Computed values

rhombohedral LaAlO3 (space group R-3c), Ru on La's site by HSE06 → distance from the Ru atom to its nearest neighbour, O (charge -1) 1.99 Å, displacement of the Ru atom from the lattice site (charge -1) 0.98 Å, distance from the Ru atom to its nearest neighbour, O (charge -2) 2.55 Å, displacement of the Ru atom from the lattice site (charge -2) 0.03 Å, distance from the Ru atom to its nearest neighbour, O (charge -3) 2.10 Å, displacement of the Ru atom from the lattice site (charge -3) 1.64 Å
zirconium silicate (space group I4_1/amd), Ru(Si) center by r2SCAN → distance from the Ru atom to its nearest neighbour, O (charge -3) 1.97 Å, displacement of the Ru atom from the lattice site (charge -3) 0.93 Å, distance from the Ru atom to its nearest neighbour, O (charge -4) 1.98 Å, displacement of the Ru atom from the lattice site (charge -4) 0.99 Å
Dy2O3 (space group Ia-3), Ru on Dy's site, on the 8a site with 6 O neighbours at a mean 2.28 Å by DD-RSH-CAM → distance from the Ru atom to its nearest neighbour, O (charge +4) 1.84 Å, displacement of the Ru atom from the lattice site (charge +4) 0.23 Å, distance from the Ru atom to its nearest neighbour, O (charge +3) 1.86 Å, displacement of the Ru atom from the lattice site (charge +3) 0.12 Å, distance from the Ru atom to its nearest neighbour, O (charge +2) 1.96 Å, displacement of the Ru atom from the lattice site (charge +2) 0.00 Å